NaZn4As3 in P4/mmm was studied in r²SCAN, where its density equals 5.102 g/cm³, its mean distance to the nearest neighbour equals 2.627 Å, its lattice constant a equals 4.084 Å, its lattice constant c equals 9.939 Å and its mean distance from the Na site to its 20 nearest neighbours equals 3.752 Å.

Within PBE, GePd₂Si in No. 4 is found to have a density of 8.270 g/cm³, a mean distance to the nearest neighbour of 2.503 Å, a lattice constant a of 4.968 Å, a lattice constant b of 4.732 Å, a lattice constant c of 5.389 Å and a β of the conventional cell of 96.30 °.

C₂Ca-I was studied in PBE, where its density equals 2.207 g/cm³, its mean distance to the nearest neighbour equals 1.696 Å, its lattice constant a equals 3.885 Å, its lattice constant c equals 6.393 Å and its mean distance from the Ca site to its 10 nearest neighbours equals 2.768 Å. When it is measured, the density is 2.22 g/cm³ (C11 tetragonal) and a = 3.87, c = 6.37 Å (C11 tetragonal).

N₂NiPb₂ in No. 139 was studied in rev-vdW-DF2, where its density equals 9.550 g/cm³, its mean distance to the nearest neighbour equals 2.021 Å, its lattice constant a equals 3.845 Å, its lattice constant c equals 11.79 Å and its mean distance from the Ni site to its 2 nearest neighbours equals 1.750 Å.

Within PBE, O₆TiZr₂ in No. 164 is found to have a density of 5.676 g/cm³, a mean distance to the nearest neighbour of 2.129 Å, a lattice constant a of 3.579 Å, a lattice constant c of 8.604 Å and a mean distance from the Ti site to its 8 nearest neighbours of 2.125 Å.

O₅Ta₂ in No. 55 was studied in PBE, where its density equals 5.844 g/cm³, its mean distance to the nearest neighbour equals 1.874 Å, its lattice constant a equals 5.769 Å, its lattice constant b equals 12.05 Å, its lattice constant c equals 3.613 Å and its shortest distance from Ta to another atom equals 1.828 Å. In the lab, O5Ta2 (phase not stated) shows a density of 8.2 g/cm³ (printed as specific gravity).

Within PBE, CdHg5Se6 in C2 is found to have a density of 7.694 g/cm³, a mean distance to the nearest neighbour of 2.550 Å, a lattice constant a of 20.85 Å, a lattice constant b of 4.634 Å, a lattice constant c of 7.419 Å and a β of the conventional cell of 106.8 °.

Within PBEsol, O₃P₂ in No. 164 is found to have a density of 2.164 g/cm³, a mean distance to the nearest neighbour of 1.630 Å, a lattice constant a of 3.828 Å and a mean distance from the P site to its 7 nearest neighbours of 2.296 Å. Measurements on O3P2 (monoclinic, P21/m) find a density of 2.135 g/cm³.